low-density amorphous InGaZnO$_4$ (4.75 g/cm³), O atom (bonded to 2 In, 1 Ga and 1 Zn at 1.82 to 2.54 Å), non-defective cell, melt-quench realization 4 by HSE06 on r2SCAN geometries (remark: such values missed their lab check; a learned potential made the glass) → quadrupole coupling C_Q of ¹⁷O 4.55 MHz
amorphous In-Ga-Zn oxide (In:Ga:Zn = 10:1:1), O atom (bonded to 3 In and 1 Zn; 3.98 Å from the defect) at an O vacancy holding two H (charge 0; as two H on metals; the missing O was bonded to 3 In and 1 Zn; nearest metals In at 2.1 Å, In at 2.2 Å, Zn at 2.3 Å, In at 3.1 Å and In at 3.2 Å) by LAK on r2SCAN geometries (remark: such values missed their lab check; a learned potential made the glass; the sign means little, as η is near 1) → quadrupole coupling C_Q of ¹⁷O 1.35 MHz
amorphous In-Ga-Zn oxide (In:Ga:Zn = 4:2:3), O atom (bonded to 3 In; 1.78 Å from the defect) at interstitial H (charge +1; as a hydroxyl; nearest metals Zn at 2.3 Å, Zn at 2.4 Å, Zn at 2.8 Å, In at 2.9 Å and Zn at 2.9 Å) by LAK on r2SCAN geometries (remark: such values missed their lab check; a learned potential made the glass) → quadrupole coupling C_Q of ¹⁷O 2.65 MHz
amorphous In-Ga-Zn oxide (In:Ga:Zn = 1:3:2), O atom (bonded to 1 Ga and 2 Zn; 2.76 Å from the defect) at an O vacancy holding one H (charge +1; as H on metal; the missing O was bonded to 1 In, 1 Ga and 1 Zn; nearest metals Zn at 1.8 Å, In at 2.2 Å, Ga at 2.7 Å, Zn at 3.3 Å and Zn at 3.7 Å) by r2SCAN meta-GGA (remark: such values missed their lab check; a learned potential made the glass) → quadrupole coupling C_Q of ¹⁷O 4.03 MHz, field-gradient asymmetry η 0.87
amorphous In-Ga-Zn oxide (In:Ga:Zn = 2:1:2), O atom (bonded to 2 In and 2 Zn; to 2 In and 1 Zn without the defect; 3.02 Å from the defect) at interstitial H (charge +1; as a hydroxyl; nearest metals Zn at 2.5 Å, Zn at 2.5 Å, Zn at 2.5 Å, In at 2.6 Å and In at 2.7 Å) by LAK on r2SCAN geometries (remark: such values missed their lab check; a learned potential made the glass; the structure isn't a minimum in HSE06) → quadrupole coupling C_Q of ¹⁷O -2.58 MHz